Computed values

With r²SCAN+rVV10, we obtain for C$_{10}$H$_{8}$N$_{4}$ [P$\bar{1}$, #2] a closest C–H contact distance of 1.08 Å, a shortest N–N distance of 1.25 Å, a closest C–N contact distance of 1.34 Å and a shortest C–C distance of 1.38 Å.

With r²SCAN+rVV10, we obtain for Ba2InUS6 [P21/c] a closest In–S contact distance of 2.59 Å, a closest U–S contact distance of 2.59 Å and a closest Ba–S contact distance of 3.16 Å.

Calculations on Ga$_{7}$Cu$_{4}$La$_{3}$ [C2/m, #12] with DFT-r2SCAN yield a shortest Cu–Cu distance of 2.49 Å, a closest Cu–Ga contact distance of 2.50 Å, a shortest Ga–Ga distance of 2.63 Å and a closest La–Ga contact distance of 3.10 Å.

With r²SCAN+rVV10, we obtain for GaInCl$_{3}$ [P2$_{1}$/c, #14] a closest Ga–Cl contact distance of 2.23 Å and a closest In–Cl contact distance of 3.01 Å.

With DFT-r2SCAN, we obtain for Y$_{3}$As$_{2}$S [P$\bar{3}$m1, #164] a closest Y–As contact distance of 2.84 Å and a closest Y–S contact distance of 2.86 Å.

With DFT-r2SCAN, we obtain for La2NiPd4As3 [P-4m2] a closest Ni–Pd contact distance of 2.47 Å, a closest Pd–As contact distance of 2.47 Å and a closest La–As contact distance of 3.30 Å.

Calculations on C$_{6}$H$_{4}$KN$_{3}$O$_{3}$S [P2$_{1}$2$_{1}$2$_{1}$, #19] with r²SCAN+rVV10 yield a closest C–H contact distance of 1.08 Å, a shortest N–N distance of 1.13 Å, a shortest C–C distance of 1.39 Å, a closest O–S contact distance of 1.46 Å and a closest K–O contact distance of 2.63 Å.

With r²SCAN+rVV10, we obtain for C26H34Cl4NOPPd [P1] a closest H–C contact distance of 1.08 Å, a closest N–C contact distance of 1.29 Å, a closest C–O contact distance of 1.33 Å, a shortest C–C distance of 1.39 Å, a closest C–P contact distance of 1.66 Å and a closest C–Cl contact distance of 1.77 Å.

Calculations on YSc3Mg12 [P4/mmm] with DFT-r2SCAN yield a shortest Mg–Mg distance of 3.17 Å, a closest Sc–Mg contact distance of 3.17 Å and a closest Y–Mg contact distance of 3.24 Å.

With DFT-r2SCAN, we obtain for Zn$_{3}$TaZr$_{4}$ [P4/mmm, #123] a closest Zr–Zn contact distance of 2.88 Å and a closest Zr–Ta contact distance of 2.97 Å.

With r²SCAN+rVV10, we obtain for LiTl3Np2Te6 [C2/m] a closest Np–Te contact distance of 3.04 Å, a closest Li–Te contact distance of 3.08 Å and a closest Tl–Te contact distance of 3.39 Å.

Calculations on Nb2Fe3Pt [P63/mmc] with DFT-r2SCAN yield a shortest Fe–Fe distance of 2.36 Å, a closest Fe–Pt contact distance of 2.54 Å and a closest Nb–Fe contact distance of 2.87 Å.

Calculations on Hf5Mn4Al [P4/mmm] with DFT-r2SCAN yield a closest Hf–Mn contact distance of 2.70 Å and a closest Hf–Al contact distance of 2.89 Å.

Calculations on triclinic Y₆MnBr₁₀ [P1̄, no. 2] with r²SCAN+rVV10 yield a closest Y–Mn contact distance of 2.59 Å and a closest Y–Br contact distance of 2.78 Å.

Calculations on Ga$_{4}$Mg$_{7}$ [P$\bar{6}$m2, #187] with DFT-r2SCAN yield a closest Mg–Ga contact distance of 2.74 Å.

With DFT-r2SCAN, we obtain for LaMg9Al2 [I41/amd] a closest Mg–Al contact distance of 2.90 Å and a closest La–Mg contact distance of 3.67 Å.